{"formula": "Zr2MoIn", "sg": "Fm-3m", "case": "double counting: fixed, bands: pbesol, kelvin: 600", "xc": "PBEsol+DMFT at 600 K with a fixed double counting", "spectral weight on magnetic ions normalised to the total at the poorer edge of the DMFT energy gap, assigned 0 if there is no gap or a broad band sets it [%]": 0.00}
{"formula": "wurtzite lithium iodide", "case": "type: rock salt", "xc": "the relaxation of a second structure type (r2SCAN)", "DFT band gap in the rock-salt structure [eV]": 5.00}